First-principles data

Calculations on the H–Sr complex (H_i–Sr_Hf) in m-hafnium(IV) oxide (total magnetization (μB): 1 for q = -2, 0 for q = -3) with HISS (remark: one charge is never the lowest (negative U); the pair isn't bound at some charges; one vibration describes it poorly; such values missed their lab check) yield a Huang–Rhys factor in charge state -2, starting from the geometry of charge state -3 of 63, an energy of the effective phonon mode at charge -2, 1D configuration coordinate for the -2/-3 transition of 27 meV, a Huang–Rhys factor in charge state -3, starting from the geometry of charge state -2 of 65, an energy of the effective phonon mode at charge -3, 1D configuration coordinate for the -2/-3 transition of 33 meV and an emission bandwidth at 0 K for electron capture by a center of charge -2 of 0.59 eV.

With HSE06 on r2SCAN geometries, we obtain for an O atom (bonded to 2 In and 1 Zn; 3.80 Å from the defect) at an O vacancy (charge +2; the missing O was bonded to 2 In and 2 Zn; nearest metals Zn at 1.8 Å, Zn at 2.1 Å, In at 2.3 Å, In at 2.7 Å and Ga at 3.3 Å) in amorphous indium gallium zinc oxide with an atomic ratio of In:Ga:Zn = 2:1:1 (remark: such values missed their lab check; a learned potential made the glass; includes a lasting rearrangement of the glass; the sign means little, as η is near 1) a ¹⁷O quadrupole coupling constant (C_Q) of -1.77 MHz.

With r2SCAN, we obtain for an O atom (bonded to 2 Hf at 1.96 to 1.97 Å with an angle of 132°; 0.8 Å from the defect's centre; 2.8 Å into the amorphous HfO2 from the electrode's outer plane) at an O vacancy (2.1 Å into the amorphous HfO2 from the electrode's outer plane) in a stack of TiN(001)/a-HfO2/TiN(001) stack with 5.2 extra O atoms per nm² (remark: one small model of the interface; the stack has a lower, rebuilt form; includes a wider rearrangement of the stack; atoms move off their sites) a Bader charge on O in the ground state of -1.30 e and an on-site electron population difference, core-hole state minus ground state, in bands within ~1 eV of EF of 0.00.

With LDA on rescaled PBEsol geometries, we obtain for the elemental ruthenium(11-28) surface in P63/mmc, hexagonal (off-cut from (0001), not reconstructed) (remark: not checked against measurements) a work function Φ of 4.84 eV. Measurements on Ru (hcp, P63/mmc) find a work function of 4.8 eV (polycrystal).

Calculations on an O atom (bonded to 1 In, 1 Ga and 1 Zn; 3.57 Å from the defect) at interstitial H (charge -1; as a hydroxyl; nearest metals Ga at 2.3 Å, Zn at 2.5 Å, Zn at 2.5 Å, Zn at 2.5 Å and Ga at 2.6 Å) in amorphous indium gallium zinc oxide with an atomic ratio of In:Ga:Zn = 4:2:3 with r2SCAN (remark: not checked against measurements; a learned potential made the glass; it may ionize in a larger cell; metals trap two of the electrons, and in HSE06 such forms are almost never as stable as charge +1; without the cell's charged background, about 0.2 eV higher per unit of positive charge; with the core hole its sign may differ) yield an O 1s XPS binding energy shift (initial-state approximation) referenced to the mean of all O sites in the defect-free film of -0.56 eV and an initial-state ΔBE(O 1s) vs. the same atom without the defect of -0.09 eV.

With HISS, we obtain for substitutional Ru (Ru_C) in carbon in Fd-3m, cubic (total magnetization (μB): 0 for q = 0, 1 for q = -1) (remark: from an extrapolated curve; such barriers missed their lab check, and real ones can be far lower) a classical electron trapping barrier from configuration-coordinate potential energy curves, defect charge 0 before capture of 0.13 eV.

Calculations on the N–Ge complex (N_O–Ge_In) in bixbyite diindium trioxide in Ia-3, cubic (charge +3, spin 1/2, on the In site with 6 O at a mean 2.19 Å, about C1 symmetry, nucleus: Ge with 4 O at 1.84 to 1.93 Å and 1 N at 1.87 Å, part of the defect, 1.87 Å from the atom with the most spin) with PBEsol on HSE06 geometries (remark: the isotropic part lacks core polarization) yield an a_iso(⁷³Ge) of 18.1 MHz and a ⁷³Ge axial hyperfine parameter b (defined by A∥ = a + 2b) of 0.41 MHz.

Calculations on the reaction Cu(iPr-amd)* + H* → Cu* + HiPr-amd* on Al-terminated θ-CuAl2(001) (HiPr-amd: N,N'-diisopropylacetamidine, iPr-amd: N,N'-diisopropylacetamidinate) with harmonic transition-state theory on r2SCAN+rVV10//rev-vdW-DF2 (remark: the same calculation in rev-vdW-DF2 missed its lab check on barriers; the saddle is only one stage's, and another may be higher; DFT didn't follow the whole path) yield a lg(kf/s⁻¹) at 200 °C, site-normalised, unit coverages of -1.5, a lg(kf/s⁻¹) at 300 °C, site-normalised, unit coverages of 1.0 and a lg(kf/s⁻¹) at 400 °C, site-normalised, unit coverages of 2.8.

With RPBE-D3//r2SCAN+rVV10, we obtain for CoCp(CO)2 adsorbed on β-Si3N4(0001) with 6.0 OH and 6.0 NH per nm² (associative (non-dissociative) adsorption at 0.67 nm⁻²) (remark: not checked against measurements; the surface is metastable, as it has a lower form) an E_ads (negative for stable adsorption) of -0.59 eV.

Calculations on the reaction O-H* + Ru(tmm)(CO)3 → O-Ru(CO)3(tmm·H)* (Ru(tmm)(CO)3 = tricarbonyl(trimethylenemethane)ruthenium) at a full inhibitor layer of 3-hexyne (bound by hexyne + H* → C6H11*; 2.7 per nm²), less one molecule per cell, on amorphous MoO3 with 4.1 OH/nm² (model of the native oxide on Mo) (cell footprint 1.46 nm², gas pressure set to 10 Pa) with transition-state theory on optB88-vdW//r2SCAN+rVV10 (remark: not checked against measurements; a surface atom is drawn up, over an unknown barrier; an unconfirmed saddle; one patch of a glass that a learned potential made; the product can fall back, so it assumes a further step that takes 1 s; with estimated vibrations) yield a log10 of net reaction events per site per second at 150 °C, disregarding competing reactions of -9.2, a log10 of net reaction events per site per second at 250 °C, disregarding competing reactions of -9.0 and a log10 of net reaction events per site per second at 350 °C, disregarding competing reactions of -9.7.

With r2SCAN+rVV10, we obtain for the etch step (*O)2(*SiH)SiF + HF(g) → (*O)2SiF2 + *SiH2 (HF breaking the Si-Si dimer bond; O inserted in two of its back bonds) on Si(100)-(2×1) slab fully H-capped at the dimers, one H per dimer atom (periodic surface cell, 1.18 nm² in area) a zero-point correction to the activation barrier from the adsorbed state of -0.13 eV, a ZPE(TS) − ZPE(separated reactants) of -0.07 eV, a ZPE correction to E_ads before reaction of 0.06 eV and a zero-point vibrational energy correction to the reaction energy, separated reactants to product of 0.04 eV.

Calculations on the reaction O-SiH2(NHtBu)* + H → O-SiH(NHtBu)* + H2 (hydrogen abstraction by a radical; following O-H* + SiH2(NHtBu)2 → O-SiH2(NHtBu)* + tBuNH2; the grafted Si is bonded to one O of the surface) on α-cristobalite SiO2(101) with a single-silanol density of 4.9 nm⁻² (simulation box cross-sectional area: 1.63 nm2) with rev-vdW-DF2//r2SCAN+rVV10 (remark: not checked against measurements) yield a net energy change from isolated reactants to isolated products of -0.78 eV, a net energy change for adsorption plus surface reaction, starting from separated reactants and excluding product desorption of -0.84 eV and a desorption energy of the gaseous byproduct of 0.06 eV.

With r2SCAN, we obtain for an In atom (with a share of the trapped electrons; neighbours O at 2.18, 2.23, 2.28 and 2.38 Å; nearest metal Zn at 2.57 Å; 1.72 Å from the defect) at an O vacancy holding one H (charge -1; as H on metal; the missing O was bonded to 3 In and 1 Zn; nearest metals In at 1.7 Å, Zn at 2.0 Å, In at 2.5 Å, In at 2.7 Å and In at 2.8 Å) in amorphous InGaZnO4 of low density (5.53 g/cm³) (remark: such values missed their lab check, which had only other elements; a learned potential made the glass; it may ionize in a larger cell; metals trap two of the electrons, and in HSE06 such forms are almost never as stable as charge +1) a QCC C_Q for In-115 of -262 MHz and a ηQ of 0.29.

Calculations on an ordered monolayer of the phosphonic acid C4H11O3P (R-PO(OH)2 → RPO3* + H2, R = butyl) on bare Cu(111) surface (Γ = 4.55 molecules nm⁻², 1/cell) with rev-vdW-DF2 (remark: this kind of calculation missed its lab check) yield a film thickness from the topmost atom of the uncoated substrate to the topmost atom of the monolayer, ignoring hydrogen of 7.0 Å.

With PBE0-D3(BJ)//ωB97X-D3(BJ), we obtain for the gas-phase dissociative electron attachment e⁻ + InMe3(NCMe) → InMe3⁻ + MeCN (NCMe: acetonitrile) (remark: not checked against measurements) a reaction threshold energy from thermochemistry at 0 K of 0.19 eV.

With r2SCAN, we obtain for cleavage on the (0001) plane of SiC in P63mc (4H polytype, cut between atomic planes 1.89 Å apart, with Si outermost on one side and C on the other) (remark: may depend on the slab's thickness) a max. atomic magnetic moment (rigid cleavage, fully separated) of 0.45 Bohr magnetons.

With rev-vdW-DF2, we obtain for the reaction N2H4* → 2 NH2* on Mo(110) precovered with 1.7 (CH3)3CN per nm² (1.75 nm² cell) (remark: this method missed its lab check on clean surfaces' barriers; the clean surface's cell may differ in width) a change in transition-state energy from the clean surface, with both energies relative to the gas of 0.04 eV.

With r2SCAN+rVV10, we obtain for HfO2 in the polar orthorhombic Pca2_1 structure with Si replacing 6.25% of the cations, the dopants filling adjacent (001) cation planes of the polar phase in turn (Hf30Si2O64 cell at zero stress, coherent polarization reversal via the tetragonal structure) (remark: the tetragonal structure is distorted) a transition-state volume per cation of 33.11 Å3 and a calculated Eg (at the transition state) of 4.98 eV.

Calculations on hafnium dodecaboride in Fm-3m, cubic (cell and coordinates from the r²SCAN meta-GGA) with r2SCAN with spin–orbit coupling + Boltzmann transport with a constant mean free path (remark: the same calculation in r2SCAN missed its lab check) yield an apparent carrier density 1/(e·abs(⟨RH⟩)) at 295 K of 2.74 ×10²² cm⁻³ and a μH(295 K) per nm of mean free path of 1.75 cm²/(V s).

With r2SCAN on HSE06 geometries, we obtain for a vacancy on the N sublattice (V_N) in h-boron nitride (at the measured lattice, charge 0, spin 1/2, about Cs symmetry, nucleus: B with 2 N at 1.44 Å, with the most spin) (remark: in a test radical the isotropic part was over 25% off the all-electron value) a ¹¹B isotropic HFCC of 302 MHz and an A_dip(¹¹B) (A∥ = A_iso + 2A_dip) of 21.7 MHz.

With r2SCAN, we obtain for strontium triarsenide in C2/m, monoclinic (r2SCAN-optimized geometry, lattice parameters a > b > c) (remark: without dispersion, so weakly bound layers or chains may lie too far apart; its Fermi surface is small, so slight doping could change this greatly) a resistivity scaling figure of merit ρλ (constant-λ approximation, from orientation-averaged σ) of 346 ×10⁻¹⁶ Ω m².

Calculations on an interstitial metal atom, Pb, in organosilicate low-k dielectric (SiCOH) with [CH3]/[Si] = 2/3 (q = 0, ensemble mean over amorphous models, lowest-energy site in each) with DD-PBE0 on r2SCAN geometries (remark: not checked against measurements; the glass is a bond-switching model) yield an insertion energy relative to an isolated Pb atom of -0.13 eV.

Calculations on HfCl4 adsorbed on clean (100) surface of TiN (cell footprint 1.16 nm², gas pressure set to 10 Pa) with transition-state theory on optB88-vdW//r2SCAN+rVV10 (remark: not checked against measurements) yield a log10(equilibrium coverage) of the molecularly adsorbed species at 250 °C, as a fraction of sites and with reactions neglected of 0.0.

With r2SCAN, we obtain for zb-ZnO:Mg with Mg on 25% of cation sites (stress-free, Zn36Mg12O48 SQS supercell, one configuration) (remark: not checked against measurements) a lattice parameter a of 4.553 Å.